Simulation summary

CdZn₂Se₂Te (P3m1) by DFT-PBEsol -> lowest zone-center optical phonon frequency (negative if imaginary) 29.44 cm⁻¹
La₄AlGa₃ (Cm) by DFT-PBEsol -> volume 27 A^3/atom
Ta₂VC₂ (R-3m) by DFT (r2SCAN) -> volume 12 A^3/atom
VTaGe₄ (C2/m), under an applied pressure of 10 GPa by DFT (r2SCAN) -> computed energy band gap 0.0 eV
PtB (Cmcm), keeping the NiB lattice by HISS (remark: without LO-TO splitting) -> ω_max(Γ) 946 cm⁻¹
Sc5Ni3 (P4/mmm) by DFT (r2SCAN) (remark: without LO-TO splitting) -> ω_max(Γ) 255 cm⁻¹
KLaS2 (R-3m) by PBEsol+D3 (remark: without LO-TO splitting) -> ω_max(Γ) 242 cm⁻¹
chalcopyrite ZnGeAs₂ by Hartree-Fock -> computed minimum vertical band gap 6.572 eV [lab value: band gap = 1.15 eV (chalcopyrite, at Γ)]
Al₄TiGeO₁₀ (Amm2) by DFT (r2SCAN) -> volume 10 A^3/atom
Hf2TiCoV4Ge4 (Amm2) by SG4 -> computed energy band gap 0.0 eV
MoMn₄ (I4/m) by DFT (r2SCAN) (remark: doubtful) -> mass per unit volume 7.090 g/cc, nearest-neighbor distance averaged over all atoms 2.619 Å, cell length a 6.752 Å, c-axis lattice parameter 3.244 Å, mean Mn-site bond distance (CN = 14) 2.864 Å
YZnAs (P-6m2) by hybrid DFT (HSE06) (remark: doubtful: it includes the strain energy of another functional's geometry) -> enthalpy of formation -0.9 eV atom⁻¹
HfZrNbTe6 (P3m1), -0.8% biaxial strain in the (0001) plane by hybrid DFT (HSE06) -> computed energy band gap 0.0 eV
Al₃PAs₂ (P3m1), under an applied pressure of 6 GPa by HSE06+BSE -> index of refraction n at a wavelength of 589 nm accounting for electron-hole attraction 3.195
InGaZnO₄ (R3m), +1.5% [1-100] uniaxial strain by DFT-PBEsol (remark: doubtful) -> static dielectric constant 12
δ-Sb₂Te by r²SCAN+D3(BJ) -> density of states within about 0.2 eV of the Fermi energy 0.072 states/eV per atom
Sc₂AsTe (P6₃/mmc) by hybrid DFT (HSE06) -> density of states within about 0.2 eV of the Fermi energy 0.434 states/eV per atom
Sr3PbTe4 (Pmmm) by DFT-PBEsol -> lowest zone-center optical phonon frequency (negative if imaginary) 33.56 cm⁻¹, mean clamped-ion dielectric constant 8.663, static refractive index n(0) averaged over directions 2.943
BeCd3S4 (P-43m), +1% biaxial strain in the (001) plane by DFT (r2SCAN) (remark: without LO-TO splitting) -> ω_max(Γ) 448 cm⁻¹
Ge₂Si (P-62m) by DFT-PBEsol -> density of states within about 0.2 eV of the Fermi energy 0.462 states/eV per atom
Al₂B₂P₃As (P3m1) by hybrid DFT (HSE06) -> computed energy band gap 0.7 eV
CuAlSe2 (P42/m) by DFT (r2SCAN) -> mass per unit volume 3.908 g/cc, nearest-neighbor distance averaged over all atoms 2.306 Å, cell length a 5.857 Å, c-axis lattice parameter 6.155 Å, mean Cu-site bond distance (CN = 2) 2.268 Å [lab value: CuAlSe2 (chalcopyrite, I-42d): density = 4.69 g/cm³ (298 K)]
LaSc₂In₃ (P4/mmm) by vdW-DF3-opt1 (remark: without LO-TO splitting) -> ω_max(Γ) 192 cm⁻¹
MoAl₅ (R-3c) by HISS -> computed energy band gap 0.0 eV